compound & symmetry & system & theory & remark & result \\
\hline
gaseous dicarbonyl(cyclopentadienyl)cobalt (CoCp(CO)2) & - & Co atom (bonded to 7 C), in the isolated-molecule limit & PBEsol ΔSCF on r2SCAN+rVV10 geometries & its calibration, in a metal, may not carry over; less sure for a transition metal in a compound & Co 2p3/2 BE (vs. E_vac, one-point calibration to experiment) 786.43 eV \\
cubic boron arsenide & F-43m, #216 & vacancy on the As sublattice, charge state +1 & HSE06 & from a small supercell, whose images affect the defect strongly; a lower structure may have been missed; this charge state may not be the stable one & d(vac–B) for the 4 B atoms closest to the vacancy 2.21 Å \\
CH3N(CH2)NH2(ads) on β-Mo2N(001) (Mo/N-term.) & - & - & r2SCAN+rVV10//rev-vdW-DF2 & the same calculation in rev-vdW-DF2 missed its lab check & formation energy w.r.t. CH4(g) + NH3(g) + H2(g) 1.73 eV \\
As-site-doped InAs (F-43m) with 5.6×10²⁰ C atoms per cm³ (3.12% of that sublattice) & - & without spin-orbit coupling, r2SCAN+rVV10 cell size and shape kept as before doping, periodically spaced neutral dopants & TASK on r2SCAN geometries & not checked against measurements & depth of the Fermi level below the VBM (pristine host, same hole density, compensating jellium) 0.187 eV \\
polar tetragonal (P4mm) BaTiO3(001) slab between the (001) faces of two short-circuited palladium electrodes & - & 16 cation planes thick, ending in TiO2 below and BaO above, fcc Pd strained to fit the film, abrupt single-domain model, polarized toward the top interface & spin-polarized r2SCAN+rVV10 on geometries relaxed without spin & the same calculation in HSE06 missed its lab check & electron Schottky barrier height with polarization pointing away from the interface 0.60 eV; electron barrier Φ_e at the interface with positive bound polarization charge 0.72 eV; hole SBH at the interface on the tail side of the polarization vector 1.63 eV; hole SBH at the interface on the head side of the polarization vector 1.50 eV \\
bulk Al2O3 & R-3c & etch reaction 1/2 Al2O3(s) + 3 HCl(g) + 2 PMe3(g) → AlCl3(PMe3)2(g) + 1.5 H2O(g) & r2SCAN+rVV10 & - & ΔE_rxn per atom removed (overall reaction) -0.98 eV \\
(101)-oriented α-cristobalite SiO2 with a single-silanol surface concentration of 4.9 × 10¹⁴ cm⁻² & - & N atom (in C8H26N4Zr; bonded to H, 2 C and Zr) of reacted Zr(NMe2)4 (turned into C8H26N4Zr (with H2 from the slab, on O)), adsorbate coverage of 0.61 per nm² & r2SCAN+rVV10 & other products may be lower & bond distance R(N–H) 1.02 Å; shortest N–C bond 1.47 Å; largest bond length d(N–C) 1.48 Å; bond distance R(N–Zr) 2.45 Å; height z (z = 0 at the top heavy atom of the adsorbate-free surface) 1.3 Å \\
amorphous-phase InGaZnO4 & - & Zn atom (bonded to 4 O at 1.89 to 1.98 Å), defect-free quenched configuration #1 & r2SCAN with semicore states & such values missed their lab check; a learned potential made the glass & ⁶⁷Zn quadrupolar coupling constant C_Q -13.0 MHz \\
decomposition of surface-bound Ir(CH2CHCH2)2 to surface-bound Ir(CH2CHCH2)(CH2CCH2) and hydrogen adatom on Ir(211) & - & - & RPBE//rev-vdW-DF2 & this method puts whole depositions too far uphill & surface reaction energy ΔE, each adsorbate in its own cell -0.34 eV \\
NiAs-type rhodium monotelluride & - & DFT-r2SCAN optimised crystal structure & PBEsol & - & G/A (ballistic) across (0001) 0.927 ×10¹⁵ S/m²; G/A (ballistic) across (10-10) 0.688 ×10¹⁵ S/m²; G/A (ballistic) across (11-20) 0.703 ×10¹⁵ S/m²; G/A (ballistic) across (10-11) 0.738 ×10¹⁵ S/m² \\
clean (110)-oriented GaAs surface & - & surface Ga atom (bonded to 3 As, and to S of the adsorbate; 0.4 Å below the adsorbate-free surface's top heavy atom) beside intact adsorbed EtSH, adsorbate coverage of 0.74 per nm² & PBEsol ΔSCF on r2SCAN+rVV10 geometries & its lab check passed, but had no case like this & Ga 2p3/2 BE shift from the substrate signal 0.08 eV \\
a-InGaO (In:Ga = 1:5) & - & O atom (bonded to 1 In and 2 Ga; 3.80 Å from the defect) at an O vacancy holding one H (charge -1; as H on metal; the missing O was bonded to 3 Ga; nearest metals Ga at 2.1 Å, Ga at 2.2 Å, Ga at 2.3 Å, Ga at 3.1 Å and Ga at 3.7 Å) & HSE06 on r2SCAN geometries & such values missed their lab check; a learned potential made the glass; metals trap two of the electrons, and in HSE06 such forms are almost never as stable as charge +1; includes a lasting rearrangement of the glass & ¹⁷O quadrupole coupling C_Q (eQV_zz/h) 3.84 MHz \\
AlN(10-10), with one F on each top Al and one H on each top N & - & intact adsorbed HfCl4, adsorbate coverage of 1.08 per nm² & r2SCAN on r2SCAN+rVV10 geometries & - & adsorbate-induced vacuum level shift relative to the adsorbate-free surface 0.85 eV \\
a-InZnO (In:Zn = 5:1) & - & O atom (bonded to 2 In and 2 Zn; 3.80 Å from the defect) at an O vacancy holding one H (charge +1; as H on metal; the missing O was bonded to 3 In and 1 Zn; nearest metals In at 2.0 Å, Zn at 2.5 Å, In at 2.6 Å, In at 2.8 Å and In at 3.0 Å) & r2SCAN & not checked against measurements; a learned potential made the glass; without the cell's charged background, about 0.2 eV higher per unit of positive charge; with the core hole its sign may differ & O 1s BE shift (initial state only) vs. mean O BE of the defect-free film 0.39 eV; initial-state O 1s core-level binding energy shift relative to the same atom in the defect-free structure 0.06 eV \\
fluorinated m-HfO2(001) with 7.6 bridging F/nm² & - & surface O atom (bonded to 2 Hf, and to Hf of the adsorbate; 0.2 Å below the adsorbate-free surface's top heavy atom) beside intact adsorbed HfCl4, adsorbate coverage of 0.95 per nm² & r2SCAN+rVV10 & one of several forms of this termination; the surface is metastable, as it has a lower form & bond distance R(O–Hf) 2.05 Å; d(O–Hf_ads) 2.06 Å \\
amorphous 1:1:2 indium-gallium-zinc oxide & - & In atom (bonded to 5 O; to 6 O without the defect; 2.48 Å from the defect) at an O vacancy holding two H (charge 0; as two H on metals; the missing O was bonded to 3 In and 1 Zn; nearest metals In at 2.1 Å, Zn at 2.3 Å, In at 2.5 Å, In at 2.6 Å and Zn at 3.4 Å) & LAK on r2SCAN geometries & such values missed their lab check, which had only other elements; a learned potential made the glass; includes a lasting rearrangement of the glass & quadrupole coupling constant C_Q of ¹¹⁵In 197 MHz \\
cubic indium(III) antimonide & F-43m, #216 & (111) coherent twin boundary, rotational twin, 2% biaxial compressive strain in-plane & r2SCAN & not checked against measurements & fault energy per unit area 13.1 mJ/m² \\
aqueous cleavage of the Si-O bond of Si(OH)3-OAl(OH)3⁻ (a cluster model of a silicate of Al) by HF2⁻ & - & 3 additional explicit H₂O, etchant at 1 mol L⁻¹, associative reaction path & B3LYP-D4/C-PCM & this method missed its lab check; continuum solvation is poor at so high a charge; the metal has fewer neighbors than in many solids, so may react far more easily than its film; the metal may hold too few waters; forms with a further bridge, which can be much lower, were left out & free-energy increase ΔG at 25 °C between the two states identified by ωB97M-V as setting the barrier 62.8 kJ/mol \\
Al_Cu in a-Cu50Zr50 & - & averaged over sites & RPBE on r2SCAN geometries & not checked against measurements; a learned potential made the glass & substitutional defect formation energy (bulk Al and bulk Cu reservoirs) -0.44 eV \\
Sn–O bond cleavage in Sn(OH)3-OSn(OH)3 (a cluster model of SnO2) by F⁻ in aqueous solution & - & 1 further explicit water, etchant at 1 mol/L, a path on which the metal first binds the new group & r2SCAN-D4/SMD//B3LYP-D4 & this method missed its lab check; the change with temperature is unreliable; the metal has fewer neighbors than in many solids, so may react far more easily than its film; the metal may hold too few waters; with so few waters the separated reactants lie too high, so the etchant seems too reactive; ωB97M-V's barriers on metals are below measured ones; forms with a further bridge, which can be much lower, were left out & log₁₀(k_TST/s⁻¹) per bond (80 °C, [etchant] = 1 M) 3.1 \\
SiF2CH3(a) → SiFCH3(a) + F(a) on the Si-terminated (111) face of NiSi2 & - & - & optB88-vdW//rev-vdW-DF2 & the same calculation in rev-vdW-DF2 missed its lab check & forward barrier E_a,fwd, referenced to the adsorbed reactant 0.99 eV \\
Ru & P63/mmc & free-standing 0.94 nm thick (10-10) film, 8 atomic layers, both faces Ru-terminated and cut 0.78 Å above the next layer, 300 K, current along [1-210] & PBEsol + non-self-consistent spin-orbit coupling on rescaled r2SCAN geometries & not checked against measurements; functionals differ widely on its moments & G_ball/W 16.0 G₀/nm; ballistic conductance per unit area 1.33 ×10¹⁵ S/m²; ratio of ballistic conductance per cross-sectional area to that of the bulk 0.912; conductivity ratio σ/σ_bulk assuming equal, constant relaxation times 0.600 \\
Sn replacing In, plus added H, near the interface of an amorphous HfO2 layer on amorphous In3GaZn2O8 & - & 6.6 Å deep in a-In3GaZn2O8, measured from interface 1 & r2SCAN & one site in one model; not checked against measurements & E_b (positive if bound) vs. interstitial H 6.3 Å into amorphous In3GaZn2O8, E_F at the valence band maximum of amorphous In3GaZn2O8 0.15 eV; binding energy versus interstitial H 6.3 Å into amorphous In3GaZn2O8, positive if bound, E_F at the center of the a-In3GaZn2O8 band gap 0.15 eV; E_b(H) referenced to H interstitial 6.3 Å inside a-In3GaZn2O8, bound > 0, E_F = E_C of a-In3GaZn2O8 0.15 eV \\
amorphous 5:1:3 indium-gallium-zinc oxide & - & O atom (neighbours Ga at 1.86 Å (which has 4 O), In at 2.10 Å (5 O), In at 2.27 Å (6 O); 2.73 Å from the defect) at an O vacancy (charge +2; the missing O was bonded to 1 In, 1 Ga and 2 Zn; nearest metals Zn at 2.0 Å, Zn at 2.3 Å, In at 2.6 Å, Ga at 2.9 Å and Ga at 3.2 Å), broadened by 1 eV, energy scale aligned to the experimental peak of ZnO & LAK with a full core hole on r2SCAN geometries & not checked against measurements; a learned potential made the glass; includes a lasting rearrangement of the glass & cross section at the 1st of 4 maxima in the O K-edge NEXAFS spectrum 1.12 Mb; peak absorption cross section at the oxygen K edge (2nd peak out of 4) 0.78 Mb; O K-edge NEXAFS cross section at the 3rd of 4 maxima 0.65 Mb; photoabsorption cross-section σ at O K-edge peak 4 of 4 0.38 Mb \\
CdTe & F-43m & slip by 1/6[11-2] on (111), in the glide set, under 3% compressive strain along the plane's normal, counting the work against that constant stress & LDA on r2SCAN geometries & not checked against measurements & unstable stacking energy, atoms relaxed only perpendicular to the fault plane 684 mJ/m²; generalised stacking fault energy at complete slip, with relaxation restricted to the normal direction 20.0 mJ/m² \\
CC(O)C(O)O adsorbed on the Cu(111) surface & - & - & rev-vdW-DF2 & - & adsorbate net charge from Bader charge analysis -1.32 e; work function shift on adsorption at 1 adsorbate per 0.9 nm² 1.11 eV; largest harmonic frequency of the adsorbed species 1647 cm^-1 \\
trigonal SrGa2H2 & P-3m1, #164 & DFT-r2SCAN optimised crystal structure & LAK & its Fermi surface is small, so slight doping could change this greatly & G/A (ballistic) across (0001) 0.0334 ×10¹⁵ S/m²; G/A (ballistic) across (10-10) 0.0397 ×10¹⁵ S/m²; G/A (ballistic) across (11-20) 0.0395 ×10¹⁵ S/m²; G/A (ballistic) across (10-11) 0.0374 ×10¹⁵ S/m² \\
gas-phase dissociative electron attachment e⁻ + InF3(NHMe2) → InF2(NHMe2) + F⁻ & - & - & r2SCAN-D4//ωB97X-D3(BJ) & not checked against measurements & reaction threshold energy from thermochemistry at 0 K 1.45 eV \\
monoclinic Al7BN8 & Cm, #8 & Sb-for-Al substitution, ordered alloy, Wyckoff position 4b, coordinated by 4 N at an average distance of 1.90 Å & DD-RSH-CAM & a charge may not be stable & spectral width of the emission at T = 300 K (h⁺ capture, initial q = +1) 0.80 eV \\
Ta(C2H4)I4(ads) on Al3Ta(110) with Al termination & - & - & rev-vdW-DF2 & - & maximum Ta–I bond distance in the adsorbate 3.06 Å \\
the transition state of the gas-phase reaction MoO2Br2 + HOSiH2OSiH2OH → MoO(OSiH2OSiH2OH)(OH)Br2 & - & singlet path; path: proton relay through the neighboring OH; second reactant: a molecular model of a pair of neighbouring silanols; surface modeled: silica & ωB97X-D3(BJ) & - & imaginary frequency ν‡ (absolute value) 391 cm^-1; net Hirshfeld charge on the first reactant moiety -0.15 e \\
the reaction Al(C2H5)3I* + Cu* → Al(C2H5)2I* + Cu(C2H5)* on Al-terminated θ-CuAl2(001) & - & - & harmonic transition-state theory on rev-vdW-DF2 & this method missed its lab check on barriers; the surface itself rearranges; the saddle is only one stage's, and another may be higher; DFT didn't follow the whole path; further bonds break past the saddle & common logarithm of the rate constant of the forward reaction in s⁻¹ per site, at 200 °C and unit coverages 4.7; common logarithm of the rate constant of the forward reaction in s⁻¹ per site, at 300 °C and unit coverages 6.1; common logarithm of the rate constant of the forward reaction in s⁻¹ per site, at 400 °C and unit coverages 7.1 \\